First-principles data

the gas-phase reaction AlCl2(OEt) → AlCl2(OH) + C2H4 was studied in transition-state theory on PBE0-D3(BJ) (remark: not checked against measurements), where its log10 of the high-pressure rate constant in s⁻¹ (200 °C) equals -15.4, its log10 of the high-pressure rate constant in s⁻¹ (300 °C) equals -10.3 and its log10 of the high-pressure rate constant in s⁻¹ (400 °C) equals -6.8.
Carbon in an interstitial position (Cᵢ) in monoclinic Ga₂O₃ (net spin 1 μB at charge -1 and 0 μB at charge -2) was studied in DD-r2SCAN (remark: the host also self-traps holes; such values missed their lab check), where its emission width at 0 K (hole capture at charge -2) equals 0.56 eV.
Within harmonic transition-state theory on optB88-vdW//rev-vdW-DF2, the reaction CCCHCC* → CHCC* + C2* on Al/Ni-terminated NiAl(110) (remark: the same calculation in rev-vdW-DF2 missed its lab check on barriers) is found to have a log10 of the forward rate constant in s⁻¹ (200 °C) of -3.9, a log10 of the forward rate constant in s⁻¹ (300 °C) of -0.9, a log10 of the forward rate constant in s⁻¹ (400 °C) of 1.2 and a log10 of the backward rate constant in s⁻¹ (300 °C, per site at unit coverages) of 1.5.
the reaction Ir(MeCp)(cod)(g) + 14 NH3(g) → Ir(s) + 14 HCN(g) + 47/2 H2(g) (cod: 1,5-cyclooctadiene) was studied in RPBE//rev-vdW-DF2 (remark: this method missed its lab check, putting depositions too far uphill), where its electronic reaction energy equals 27.96 eV, its reaction free energy with each gas at 1 bar (200 °C) equals 7.86 eV, its reaction free energy with each gas at 1 bar (300 °C) equals 4.80 eV and its reaction free energy with each gas at 1 bar (400 °C) equals 1.69 eV.